crystal, symmetry, system, functional, remark, total magnetic moment per atom [μB/atom], experiment
Cu2CoSiSe4, Fmm2, -, WC, -, 0.00, -
TiMnTe4, P-3m1, at 2 GPa, r2SCAN+rVV10, -, 0.51, -
chromium diselenide, P-3m1, -, rVV10, -, 0.74, -
AgCuF6, P312, +3.6% shear strain between [11-20] and [1-100], LDA+U, -, 0.00, -
SrErIr4, F-43m, -, DFT (r2SCAN), -, 0.48, -
Y2MoWO8, C2, -, HSE03, -, 0.17, -
Cu2SnSiO6, Pmm2, -, HISS, not the ground state, 0.20, -
FeRh3Al2, P4/mmm, -, DFT-LDA, -, 0.66, -
1T-manganese diselenide, -, "+2.25% biaxial strain in the (0001) plane, other dimensions held", r2SCAN+rVV10+SOC, -, 1.01, "MnSe2 (P-3m1): saturation moment per atom = 1.3 μB (monolayer, film, approximate, MBE-grown on GaSe-seeded GaAs)"
CrPd2Ni3P3, Amm2, -, TPSS, -, 0.19, -
EuAgSeF, P4/nmm, -, r2SCAN+SOC, -, 1.74, -
ZnCrF6, R-3, -, hybrid DFT (HSE06), -, 0.25, -
NiCo2In3, P4/mmm, -, hybrid DFT (HSE06), -, 0.60, -
Sr2TiRuO6, Fm-3m, -, r2SCAN+SOC, -, 0.20, -
PtNO2F6, Cmmm, at 1 GPa, DFT (r2SCAN), -, 0.10, -
Ba2LaRuO6, R-3, -1.5% biaxial strain in the (0001) plane, HLE17, not the ground state, 0.30, -
FeNi2HgN, P4/mmm, -, DFT (PBEsol), -, 0.42, -
Ca2La4Mn2ON, I4/mmm, -, PBEsol+SOC, -, 0.72, -
Co2NiAl, P4/mmm, -3% uniaxial strain along [110], DFT-LDA, -, 0.63, -
Ca2ZrMnO6, Fm-3m, -, hybrid DFT (HSE06), not the ground state, 0.30, -
rhombohedral lanthanum ferrite, R-3c, +2.4% biaxial strain in the (0001) plane, DFT-LDA, -, 0.68, "unstrained LaFeO3 (orthorhombic perovskite, Pnma): saturation moment per atom = 0.0088 μB (single crystal, in a saturating field, weak ferromagnetic moment of canted antiferromagnet, bulk)"
TaV2Pd9, P-3m1, -, BLYP, -, 0.31, -
CrGa2S4, P-3m1, -, rVV10, -, 0.48, -
Cu2RuBr6, R-3, -, rVV10, -, 0.22, -